Computed values

h-BN (space group P63/mmc), O on N's site next to a vacancy of B, at the measured lattice, charge -1, spin 1/2, about C2v symmetry, nucleus: N with 3 B at 1.44 to 1.49 Å, 2.47 Å from the atom with the most spin, mean of 2 alike; HSE06 hybrid DFT; principal component of A(¹⁴N) with the smallest absolute value: 6.98 MHz; nitrogen-14 hyperfine interaction tensor eigenvalue with the middle absolute value: 6.99 MHz; ¹⁴N HFC tensor principal value of greatest magnitude: 10.9 MHz; core-polarization contribution to the ¹⁴N isotropic hyperfine coupling constant: -1.05 MHz